Computed values

HSE06 on r²SCAN geometries gives an O atom (bonded to 1 In, 1 Ga and 1 Zn; 3.07 Å from the defect) at an O vacancy holding one H (charge +1; as H on metal; the missing O was bonded to 3 In and 1 Ga; nearest metals In at 1.9 Å, In at 2.2 Å, In at 2.6 Å, Ga at 2.7 Å and In at 3.8 Å) in amorphous InGaZnO_x (In/Ga/Zn molar ratio 3/2/1) (remark: such values missed their lab check; a learned potential made the glass) an electric quadrupole coupling constant C_Q of the O-17 nucleus of 5.65 MHz.
DFT (r2SCAN) gives an O atom (neighbours Ga at 1.90 Å (which has 4 O), Ga at 1.92 Å (4 O), Zn at 2.02 Å (4 O), Zn at 2.23 Å (5 O); 2.69 Å from the defect) at an O vacancy holding one H (charge +1; as H on metal; the missing O was bonded to 2 Ga and 1 Zn; nearest metals Ga at 1.8 Å, Zn at 2.2 Å, Ga at 2.8 Å, Ga at 3.1 Å and Ga at 3.3 Å) in Ga-Zn-O in the amorphous phase (Ga:Zn at. ratio 2:1) (remark: not checked against measurements; a learned potential made the glass; without the cell's charged background, about 0.2 eV higher per unit of positive charge; with the core hole its sign may differ) an initial-state contribution to the O 1s binding energy shift from the average over O atoms in the defect-free film of 0.99 eV and a change in the atom's initial-state O 1s binding energy on introducing the defect of 0.57 eV.
rev-vdW-DF2 gives N2H4(ads) → 2 NH2(ads) on Mo(110) (remark: not checked against measurements) a reaction energy with each species adsorbed separately of -2.65 eV.
ωB97M-V//ωB97X-D3(BJ) gives the gas-phase dissociative ionization e⁻ + InMe2I → InMe2 + I⁺ + 2 e⁻ (remark: not checked against measurements) a thermodynamic threshold (T = 0 K) of 13.46 eV.
ωB97M-V//ωB97X-D3(BJ) gives the gas-phase dissociation Cu(OMe)⁻ → Cu⁻ + OCH3 (remark: not checked against measurements) a dissociation energy at 0 K of 2.37 eV.
ωB97M-V without VV10//ωB97X-D3(BJ) predicts that gaseous CFClBr (name: bromochlorofluoromethyl radical) has a magnitude of the dipole moment of 0.54 D.
r²SCAN+rVV10 predicts that the reaction pyrrole → NC4H4* + H* (by N-H scission) on bare Cu(111) slab (0.88 nm² of surface per supercell) has a N–H separation at the saddle point for the bond that breaks of 1.52 Å, a TS imaginary frequency (lower bound) of 1276 cm^-1 and a ZPE(TS) − ZPE(separated reactants) of -0.24 eV.
r²SCAN ΔSCF on r²SCAN+rVV10 geometries gives a Hf atom (bonded to 4 N, and to 3 Co of the surface) of intact adsorbed Hf(NEtMe)4 on bare CoSi2(111), ending in a Si-Co-Si trilayer (coverage 0.91 per nm²) (remark: not checked against measurements; less sure for a transition metal in a compound) a core-level Hf 4f7/2 binding-energy shift (relative to Hf bonded to 4 N in gaseous Hf(NEtMe)4, after adding the adsorbate-free surface's work function) of 1.01 eV, an initial-state part of the Hf 4f7/2 shift (relative to Hf bonded to 4 N in gaseous Hf(NEtMe)4, after adding the adsorbate-free surface's work function) of 3.40 eV and a final-state (screening) part of the Hf 4f7/2 shift (relative to Hf bonded to 4 N in gaseous Hf(NEtMe)4, after adding the adsorbate-free surface's work function) of -2.39 eV.
transition-state theory on r²SCAN+rVV10 predicts that Mo(C6H6)2 adsorbed on bare Ru(0001) (1.01 nm² cell) (remark: a structure isn't fully relaxed; crowded by its periodic images; the adsorbed molecule has a nearly broken bond) has an Arrhenius desorption activation energy of the intact molecule at 250 °C of 4.48 eV, a log10 of the attempt frequency for molecular desorption in s⁻¹ at 250 °C of 17.3, a log10 of the rate coefficient for molecular desorption in s⁻¹ at 150 °C of -36.0, a log10 of the rate coefficient for molecular desorption in s⁻¹ at 250 °C of -25.8, a log10 of the rate coefficient for molecular desorption in s⁻¹ at 350 °C of -18.9 and a log10 of the rate coefficient for molecular desorption in s⁻¹ at 450 °C of -13.9.
harmonic transition-state theory on RPBE//rev-vdW-DF2 gives SiFI3(ads) → SiFI2(ads) + I(ads) on Si-terminated C54-phase TiSi2(111) (remark: the reactant is unbound in this method, so this means little) a log10 k_fwd (s⁻¹) at 200 °C of 10.8, a log10 k_fwd (s⁻¹) at 300 °C of 11.1 and a log10 k_fwd (s⁻¹) at 400 °C of 11.3.
DFT (r2SCAN) gives an O atom (neighbours Ga at 1.88 Å (which has 4 O), In at 2.06 Å (5 O), In at 2.19 Å (6 O)) in amorphous InGaZnO_x (In/Ga/Zn molar ratio 1/1/2) (pristine structure from quench run 2) (remark: not checked against measurements; a learned potential made the glass) an initial-state contribution to the O 1s binding energy shift from the average over O atoms in the defect-free film of 0.23 eV.
HSE06 on r²SCAN geometries gives an In atom (bonded to 5 O; 3.99 Å from the defect) at an O vacancy holding one H (charge -1; as H on metal; the missing O was bonded to 3 In and 1 Zn; nearest metals In at 2.0 Å, In at 2.1 Å, Zn at 2.3 Å, In at 2.5 Å and Zn at 3.3 Å) in amorphous InGaZnO_x (In/Ga/Zn molar ratio 2/1/1) (remark: such values missed their lab check, which had only other elements; a learned potential made the glass; it may ionize in a larger cell; metals trap two of the electrons, and in HSE06 such forms are almost never as stable as charge +1; includes a lasting rearrangement of the glass) a quadrupole coupling constant C_Q of ¹¹⁵In of 212 MHz.
LAK on r²SCAN geometries gives an O atom (neighbours Ga at 1.88 Å (which has 4 O), Ga at 2.03 Å (5 O), In at 2.12 Å (5 O); 2.09 Å from the defect) at an O vacancy (charge +2; the missing O was bonded to 1 In, 1 Ga and 2 Zn; nearest metals Ga at 1.9 Å, In at 2.1 Å, Zn at 2.5 Å, Zn at 2.5 Å and In at 3.7 Å) in amorphous InGaZnO4 generated with a cooling rate of 3 K/ps (remark: such values missed their lab check; a learned potential made the glass) an electric quadrupole coupling constant C_Q of the O-17 nucleus of 4.24 MHz and an EFG asymmetry parameter η of 0.81.
ωB97X-D3(BJ) gives gaseous SiEt(OMe)3⁺ (doublet, cation of: ethyltrimethoxysilane) a zero-point vibrational energy of 5.262 eV.
rev-vdW-DF2 gives the band of the Mo-Cl stretch of Cl bonded to Mo (2 modes per cell) at the reacting site after the step O-H* + MoCl5 → O-MoCl4* + HCl on hydroxylated α-Al2O3(0001), with 15.3 bridging OH per nm² (1.4 nm² cell) (remark: such values missed their lab check in r2SCAN+rVV10; the product may have lower forms; less sure, as it couples to atoms that were held) a harmonic vibrational frequency (intensity-weighted average) of 344 cm^-1.
PBE0-D3(BJ) predicts that the gas-phase reaction SOCl2 → SCl2 + O has a S-O bond length to the leaving ligand in the reactant of 1.435 Å, a Wiberg-Mayer bond order to the leaving group (total) of 1.39, a compliance-based force constant of the bond that breaks of 1048 N/m, a QTAIM charge of the leaving ligand in the reactant of -1.23 e and an electronic dissociation energy with fragments kept at their geometries in the reactant of 444 kJ mol⁻¹.
hybrid DFT (HSE06) gives Ge on Si's site next to N on Si's site in diamond cubic Si (space group Fd-3m) (charge 0, spin 1/2, about C3v symmetry, nucleus: Si with 3 Si at 2.34 to 2.35 Å and 1 Ge at 2.37 Å, 2.37 Å from the atom with the most spin, mean of 3 alike) (remark: sensitive to the k-mesh; the isotropic part lacks core polarization) an isotropic hyperfine constant a(²⁹Si) of 5.79 MHz and an A_dip(²⁹Si) (A∥ = A_iso + 2A_dip) of -2.58 MHz.
CCSD(T)//PBE0-D3(BJ) gives the gas-phase reaction YH3 + H2O → YH2(OH) + H2 (remark: not checked against measurements; the reactants first form a complex; the barrier from the reactants' complex may be much higher) a one-step activation enthalpy at 298 K relative to the separated reactants of -108.7 kJ mol⁻¹.
harmonic transition-state theory on rev-vdW-DF2 predicts that CH3N(CH)CCH(ads) → CH3NCCH(ads) + CH(ads) on mixed-terminated (Al/Co) CoAl(110) (remark: this method missed its lab check on barriers) has a log10 k_fwd (s⁻¹) at 200 °C of 7.5, a log10 k_fwd (s⁻¹) at 300 °C of 8.5, a log10 k_fwd (s⁻¹) at 400 °C of 9.2 and a log10 of the site-normalized backward rate constant in s⁻¹ at unit coverages, 300 °C of 6.5.
DFT (r2SCAN) gives an O atom (bonded to 3 In and 1 Ga; 3.23 Å from the defect) at an O vacancy (charge +2; the missing O was bonded to 1 In and 2 Ga; nearest metals In at 2.1 Å, Ga at 2.2 Å, Ga at 2.3 Å, Ga at 2.7 Å and Ga at 3.2 Å) in In-Ga-O in the amorphous phase (In:Ga at. ratio 1:1) (remark: not checked against measurements; a learned potential made the glass; includes a lasting rearrangement of the glass; without the cell's charged background, about 0.2 eV higher per unit of positive charge; with the core hole its sign may differ) an initial-state contribution to the O 1s binding energy shift from the average over O atoms in the defect-free film of 0.35 eV and a change in the atom's initial-state O 1s binding energy on introducing the defect of 0.09 eV.
a mean-field microkinetic model on rev-vdW-DF2 (worse than guessing on published processes) predicts that Ir growth on Ir(111) by thermal ALD, half-cycle A: Ir(acac)(CO)2, half-cycle B: Zn(C2H5)2 (doses: 10 Pa for 2 s then 100 Pa for 10 s, with 5 s purges, acac: acetylacetonate) (remark: this model missed its lab check; the model has no sink for the precursor's carbon, so any that stays limits growth; no growth of Ir, with solid C favoured; that may be false, as this functional puts deposition too far uphill) has a net Ir deposition per ALD cycle at 100 °C of 0.00 atoms/nm² and a net Ir deposition per ALD cycle at 200 °C of 0.00 atoms/nm².
rev-vdW-DF2 predicts that the transformation of surface-bound Ta(NH3)F2 into surface-bound Ta(NH2)(HF)F on the nitrogen-terminated (10-11) face of epsilon-TaN (remark: this method missed its lab check; only an estimate, as no saddle converged; further bonds break past the saddle) has a transition-state energy relative to the adsorbed reactant of 2.18 eV.
HSE06 on r²SCAN+rVV10 geometries predicts that antipolar orthorhombic (Pbca) ZrO2 with Al on 12.5% of the cation sites and F on 6.25% of the anion sites (stress-free, one quasi-random Zr28Al4O60F4 cell) (remark: not checked against measurements) has a theoretical bandgap energy (counting any defect levels) of 5.3 eV.
r²SCAN+SOC + Boltzmann transport with a constant relaxation time gives Ir2Ca2Si (space group C2/c) (r²SCAN geometry, b < c < a setting) (remark: the same calculation in r2SCAN missed its lab check on Hall coefficients for a constant mean free path; so anisotropic that a polycrystal's value can lie far from the mean) a directional mean of the ordinary Hall coefficient for ωcτ ≪ 1 at 295 K (RH < 0 for electrons) of 1.79 ×10⁻¹⁰ m³/C.
PBE0-D3(BJ)//ωB97X-D3(BJ) predicts that gaseous FeCp(NH2) (name: amido(cyclopentadienyl)iron) (remark: not checked against measurements) has a vertical ionization energy of 7.37 eV, a VEA of 0.28 eV, an EA_ad of 0.41 eV and a vertical detachment energy of the anion of 0.53 eV.
optB88-vdW//PBE0-D3(BJ) gives the gas-phase reaction cod → cyclo[CH2CHCHCH2CHCHCHCH] + H2 (cod: 1,5-cyclooctadiene) (remark: not checked against measurements) a heat of reaction, ΔH, at 298 K of 90.2 kJ mol⁻¹.
DFT (r2SCAN) predicts that polar orthorhombic (Pca21) ZrO2 with La on 12.5% of the cation sites, Ti on 6.25% of the cation sites and compensating vacancies on 3.12% of the O sites (stress-free, one quasi-random Zr26La4Ti2O62 cell) (remark: not checked against measurements; the polar phase is strongly distorted) has a mean high-frequency relative permittivity of 5.00.
HISS predicts that O vacancy with 2 added H atoms near the amorphous Al2O3/amorphous SiO2 interface (0.6 angstroms inside the Al2O3 (amorphous) from interface 1) (remark: one site in one model; a lower structure may be missing; the passivant doesn't stay bonded at the defect; includes a wider rearrangement of the stack; an unsure charge correction; its depth differs with its charge; not checked against measurements) has a binding energy against dissociation into 2 free H atoms (positive = bound), at EF = EV of amorphous Al2O3 of 10.60 eV.
B3LYP-D4/C-PCM predicts that the intermediate in the aqueous oxidation of the Si-H bond of Si(OSiH3)3-H (a cluster model of silicon's native oxide) by peracetic acid (3 further explicit waters, etchant at 1 mol/L, multistep oxidation; at this point: adduct) has a Si(central)–H(leaving) bond length of 1.487 Å.
LAK + Landauer transport gives the rocksalt-ZrN(001)/fcc-Ir(111) interface (written bottom/top, 3:5 surface unit cells matched, mismatch strain up to 1.3%, each crystal twisted by 14° from the previous one (close-packed rows)) (remark: the same calculation in r2SCAN missed its lab check on sharp joins of pure metals; an idealized interface) an AR of 10.6 fΩ m², an average reflected fraction of electrons incident from the lower ZrN crystal of 91.6 %, a mean electron reflection probability for incidence from the upper Ir of 95.3 % and a Landauer conductance per unit cross-sectional area of 0.08791 ×10¹⁵ S/m².
DFT (r2SCAN) predicts that a Ti_Zr center in ZrHfO4 (space group P-1) (atomically ordered alloy) has a shortest Ti–O bond length, q = -1 of 2.03 Å, a Δr(Ti) from the lattice site, q = -1 of 0.05 Å, a shortest Ti–O bond length, q = -2 of 2.11 Å and a Δr(Ti) from the lattice site, q = -2 of 0.06 Å.
RPBE//rev-vdW-DF2 predicts that the reaction Si2H6* → 2 SiH3* on Si-terminated tetragonal MoSi2(112) precovered with 12.1 O per nm² (slab area 1.24 × 10⁻¹⁴ cm² per cell) (remark: not checked against measurements; the surface itself rearranges; the layer has a lower arrangement that the search missed; may include a further rebuilding of the surface) has a reaction energy with each species adsorbed separately of 0.62 eV.